At the harmonic transition-state theory on optB88-vdW//rev-vdW-DF2 level, the reaction Si(CH3)3* → Si(CH3)2* + CH3* on Al/Cu-terminated η2-CuAl(001) (axes b < c < a) (remark: the same calculation in rev-vdW-DF2 missed its lab check on barriers) shows a log10 of the forward rate constant in s⁻¹ (200 °C) of 3.0, a log10 of the forward rate constant in s⁻¹ (300 °C) of 4.7, a log10 of the forward rate constant in s⁻¹ (400 °C) of 5.9 and a log10 of the backward rate constant in s⁻¹ (300 °C, per site at unit coverages) of 3.2.
According to r²SCAN ΔSCF on r²SCAN+rVV10 geometries, an F atom (bonded to 2 Hf of the surface; F-surface Hf 2.11 to 2.14 Å) of the adsorbed product of the step WF5* → WF4* + F* (earlier: WF6 dissociates at its bond to F) on bare m-HfO2(-111) surface (surface concentration Γ = 0.76 nm⁻²) (remark: its lab check passed, but had no case like this; the product may have lower forms) has a core-level F 1s binding energy (from the vacuum level of the adsorbate-free surface, calibrated to one measured line) of 690.45 eV.
According to r²SCAN+rVV10, single N2 molecule + free-standing graphene with an N-substituted divacancy (4 rim atoms replaced by N) (bond-broken, chemisorbed state) (remark: one such state, which may not be the lowest) has a net spin moment of 0.00 μB.
At the rev-vdW-DF2 level, an ordered monolayer of the carboxylic acid C7H6O2 (R-COOH → RCOO* + H*, R = phenyl, H* on a surface anion) on clean rutile TiO2 (110) surface (grafting density 2.61 molecules/nm², 1 per simulation cell) (remark: sensitive to the slab's thickness) shows a mean number of bonds to the surface of 2 per molecule and a mean bond length from the molecule's O to the surface's Ti of 2.08 Å.
According to ωB97M-V/C-PCM//B3LYP-D4, the aqueous cleavage of the Si-N bond of Si(NHSiH3)2F-NHSiH3 (a cluster model of silicon nitride) by water (helped by acetic acid) (3 further explicit waters, etchant at 1 mol/L, associative path) (remark: this method missed its lab check; in ωB97M-V/SMD it lies below a neighboring minimum, so is no barrier from that side) has a Gibbs energy of the third transition state relative to the separated reactants (H transfer, 25 °C) of 29.0 kJ/mol.
At the PBEsol level, the band of the bend of OH bonded to Ga and In (the 2nd highest in wavenumber of 3 such; one mode per cell) at the reacting site after the step O-H* + AlMe3 → O-AlMe2* + CH4 on amorphous InGaZnO4 with 6.9 OH/nm² (simulation cell of 1.2 nm²) (remark: such values missed their lab check in r2SCAN+rVV10; one small patch, and a learned potential made the glass; the product may have lower forms) shows a harmonic wavenumber of 795 cm-1.
According to rev-vdW-DF2, the reaction SiH3CH3* → CH3* + SiH3* on Si-terminated PtSi(011) (axes b < a < c) precovered with 3.8 CH3 per nm² (A = 1.58 nm²) (remark: not checked against measurements) has a reaction energy (each species adsorbed separately) of -1.25 eV.
At the PBEsol level, Si substituting for Ni at the coincidence interface of Si-terminated NiSi2(111) with O-terminated α-quartz SiO2(0001) (one antisite atom per 0.88 nm², 7:4 coincidence of surface cells, 19.1° rotation, SiO2 strained by 2.4% and 2.4%) (remark: the same calculation in r2SCAN missed its lab check; an idealized interface, with no sites tried inside the SiO2; the partner has distorted; the conductor would break within itself first; the bare oxygen-rich face may have a lower form) shows a Rice-Wang change in the work of separation per antisite atom (negative if embrittling) (antisite atom on the NiSi2 fracture surface) of -1.35 eV.
According to r2SCAN, a boron–lithium defect pair (B_Ge–Li_i) in Ge (at the measured lattice, charge 0, C3v symmetry, local vibrational mode: the 4th highest of 4) (remark: may depend on the cell's size and k-points) has a harmonic wavenumber of 355 cm-1, a harmonic wavenumber (⁶Li in place of ⁷Li at the defect's Li) of 378 cm-1 and a harmonic wavenumber (¹⁰B in place of ¹¹B at the defect's B) of 356 cm-1.
According to rev-vdW-DF2, the decomposition of CH3CH2OH* into CH3CH2O* and H* over Ir(111) with MeCp preadsorbed at 1.9 × 10¹⁴ cm⁻² (A = 1.61 nm²) (remark: this method missed its lab check on clean surfaces' barriers; any barrier to entering the layer is left out) has an energy of the transition state relative to the gas-phase reactant of 0.00 eV.
According to r²SCAN+rVV10//rev-vdW-DF2, CH3CHOH on Ru(0001) with 1.9 preadsorbed MeCp ligands per nm² (A = 1.59 nm²) (remark: the same calculation in rev-vdW-DF2 missed its lab check on clean surfaces; the clean surface's cell may differ in width) has a change in adsorption energy from the clean surface (positive if weaker) of 0.18 eV.
According to optB86b-vdW on r²SCAN geometries, beryllium diffusion by exchange with a vacancy in cubic OsAl [Pm-3m, no. 221] (replacing aluminum, with an aluminum-site vacancy as its partner) (remark: not checked against measurements; in the lowest pair an atom of Os has filled the Al vacancy and left its own site empty) has a solute-vacancy binding energy (positive if they attract) of 0.03 eV.
At the HISS level, N on O's site with added H near the interface of amorphous Al2O3 on amorphous InGaZnO4 (2.5 Å into the amorphous InGaZnO4 from interface 1) (remark: one site in one model; a metastable level in HSE06; the passivant doesn't stay bonded at the defect; includes a wider rearrangement of the stack; an unsure charge correction; the same calculation in HSE06 missed its lab check) shows a transition level above valence band of amorphous InGaZnO4 (+6/+5) of 2.50 eV.
At the LAK on r²SCAN geometries level, an In atom (bonded to 5 O at 2.07 to 2.29 Å) in non-crystalline In-Ga oxide of metal composition In:Ga = 1:5 (quenched, defect-free, sample ID 6) (remark: such values missed their lab check, which had only other elements; a learned potential made the glass) shows a quadrupole coupling C_Q of ¹¹⁵In of -280 MHz.
At the LAK on r²SCAN geometries level, a Zn atom (bonded to 4 O at 1.93 to 2.11 Å) in non-crystalline Ga-Zn oxide of metal composition Ga:Zn = 1:1 (quenched, defect-free, sample ID 7) (remark: such values missed their lab check; a learned potential made the glass) shows a quadrupole coupling C_Q of ⁶⁷Zn of 39.4 MHz.
At the r²SCAN+rVV10 level, the band of the rock of CH3 bonded to Si (mixed with the antisymmetric Si-C stretch of CH3 bonded to Si; the lower in wavenumber of 2 such; 3 modes per cell) at the reacting site after the step SiMe3(NMe2) → SiMe3* + NMe2* on bare Rh(111) (1.0 nm² cell) (remark: the product may have lower forms) shows a share of the named motion in the band of 69 %.